KPtAs in P63/mcm was studied in r2SCAN, where its ΔH_f equals -0.6 eV per atom.